Simulation summary

PET-OMat-S (machine-learned potential) predicts that WC-type niobium nitride (P6̄m2, no. 187) has a minimum optical phonon frequency ω_min at the Γ point (imaginary modes negative) of 522.4 1/cm.
PBEsol predicts that NaNbO3 (R3c) has a minimum optical phonon frequency ω_min at the Γ point (imaginary modes negative) of 82.42 1/cm, an ε∞ (isotropic average) of 5.421, a long-wavelength index of refraction (isotropic average) of 2.328 and a linear birefringence (e-ray index minus o-ray index) of -0.066.
PBEsol predicts that trigonal lanthanum yttrium oxide (LaYO₃) (P3m1, no. 156) ((101̄0) plane strained biaxially by -1.5%) has a minimum optical phonon frequency ω_min at the Γ point (imaginary modes negative) of 122.3 1/cm.
PET-MAD-S 1.6 (machine-learned potential) predicts that rhombohedral Sn₄S₇Se (R3m, no. 160) has a minimum optical phonon frequency ω_min at the Γ point (imaginary modes negative) of 61.35 1/cm.
PET-OMAD-S (machine-learned potential) gives trigonal cadmium mercury zinc selenide (CdHgZn₂Se₄) (P3m1, no. 156) a minimum optical phonon frequency ω_min at the Γ point (imaginary modes negative) of 23.22 1/cm.
LDA predicts that a freestanding sheet of Ge₂SSe has a minimum optical phonon frequency ω_min at the Γ point (imaginary modes negative) of 79.32 1/cm.
GFN1-xTB (tight binding) predicts that rhombohedral Ga₅NP₄ (R3m, no. 160) has a minimum optical phonon frequency ω_min at the Γ point (imaginary modes negative) of 49.78 1/cm.
PBEsol gives tetragonal InB₂P₂As (I4̄m2, no. 119) a minimum optical phonon frequency ω_min at the Γ point (imaginary modes negative) of 84.33 1/cm.
PET-MAD-S 1.6 (machine-learned potential) gives cubic molybdenum trioxide a minimum optical phonon frequency ω_min at the Γ point (imaginary modes negative) of -342.9 1/cm.
PBEsol predicts that 2H-germanium ((0001) plane strained biaxially by +2.4%) has a minimum optical phonon frequency ω_min at the Γ point (imaginary modes negative) of 50.50 1/cm.
PET-MAD-S 1.6 (machine-learned potential) gives orthorhombic Ge₇Si (Pmm2, no. 25) ((100) plane strained biaxially by -1.5%) a minimum optical phonon frequency ω_min at the Γ point (imaginary modes negative) of 73.89 1/cm.
MACE-MPA-0 (machine-learned potential) gives tetragonal lead tin ruthenium oxide (Pb₃SnRu₂O₉) (P4/mmm, no. 123) a minimum optical phonon frequency ω_min at the Γ point (imaginary modes negative) of -81.84 1/cm.
PBEsol+D3 gives tetragonal Cd₂SSe (P4/mmm, no. 123) (-1.6% strain applied along the [001] axis) a minimum optical phonon frequency ω_min at the Γ point (imaginary modes negative) of 34.12 1/cm.
PET-OMat-S (machine-learned potential) gives CuZn7C2 (P4/mmm) a minimum optical phonon frequency ω_min at the Γ point (imaginary modes negative) of -85.91 1/cm.
MACE-MPA-0 (machine-learned potential) predicts that monoclinic Al₂GeSiO₇ (Cm, no. 8) has a minimum optical phonon frequency ω_min at the Γ point (imaginary modes negative) of 43.73 1/cm.
LDA gives trigonal silver copper iodide (AgCuI₂) (P3m1, no. 156) a minimum optical phonon frequency ω_min at the Γ point (imaginary modes negative) of 23.59 1/cm.
EAM (force field) predicts that orthorhombic MgAg₂ intermetallic (Immm, no. 71) (remark: doubtful: it relaxed to a cell whose proportions differ from the given one's by over 8%) has a minimum optical phonon frequency ω_min at the Γ point (imaginary modes negative) of 85.05 1/cm.
PBEsol predicts that monoclinic CSi₂O₆ (C2, no. 5) has a minimum optical phonon frequency ω_min at the Γ point (imaginary modes negative) of 131.3 1/cm and an ε∞ (isotropic average) of 2.792.
PBEsol predicts that trigonal gold aluminum sulfide (AuAlS₂) (P3̄m1, no. 164) has a minimum optical phonon frequency ω_min at the Γ point (imaginary modes negative) of -86.48 1/cm.
PET-OMat-S (machine-learned potential) predicts that HfWS4 (P-4m2) has a minimum optical phonon frequency ω_min at the Γ point (imaginary modes negative) of -66.07 1/cm.
PBEsol gives Sc2GaN3 (P-3m1) (+1% biaxial strain in the (0001) plane, other dimensions held) a minimum optical phonon frequency ω_min at the Γ point (imaginary modes negative) of 111.3 1/cm, an ε∞ (isotropic average) of 9.745 and a long-wavelength index of refraction (isotropic average) of 3.122.
PET-OMat-S (machine-learned potential) gives monoclinic Cu₆S₂HCl (C2, no. 5) a minimum optical phonon frequency ω_min at the Γ point (imaginary modes negative) of 40.60 1/cm.
MACE-MPA-0 (machine-learned potential) predicts that GaInAsSb (Pmm2) has a minimum optical phonon frequency ω_min at the Γ point (imaginary modes negative) of 54.96 1/cm.
SevenNet-l3i5 (machine-learned potential) predicts that isoferroplatinum (FePt₃) (remark: not the ground state) has a minimum optical phonon frequency ω_min at the Γ point (imaginary modes negative) of 118.2 1/cm.